Simulation summary

With HSE06 on r2SCAN geometries, we obtain for Mn on Ga's site at the As core of the perfect 60° dislocation in AsGa (space group F-43m, cubic) (Burgers vector 1/2⟨110⟩, line along ⟨110⟩, glide plane (111), core structure: glide set, with a 5/7 ring and a single period, one defect per 16.0 Å of line) (remark: not checked against measurements) an equilibrium charge state q at the dislocation core for EF = E_VBM + Eg/2 of -1 e, a stable q (bulk site, EF − EV = Eg/2) of -1 e and a charge transition level ε(0/-1) in the bulk, relative to the VBM of 0.09 eV.